{"compound": "Pd₃InSb₂", "space_group": "Cmcm", "method": "r2SCAN", "number of electrons in occupied 4d states per Pd atom": 9.3, "occupied Pd 4d band centre relative to E_F [eV]": -3.46, "number of electrons in occupied 5s states per In atom": 1.3, "occupied In 5s band centre relative to E_F [eV]": -5.62, "number of electrons in occupied 5p states per In atom": 1.8, "occupied In 5p band centre relative to E_F [eV]": -3.24}